Calculated properties

formula	symmetry	system	theory	density of states N(E) averaged over approximately E_F ± 0.4 eV [states/eV per atom]
Sr2Ag3GaAl4	P-4m2	-	vdW-DF2	0.471
Al3Ru4B2	P4/mmm, no. 123	V_Al^0 (next to 4 Al, 2 B and 8 Ru), 36-atom cell	DFT (LDA)	0.417
niobium disulfide	P-6m2, no. 187	As_S (site 3 of 4), 1 in 24	DFT (LDA)	0.714
Bi2SnZr6	P31m, no. 157	Bi_Zr^0 (4-fold site), 27-atom cell	DFT-r2SCAN	0.597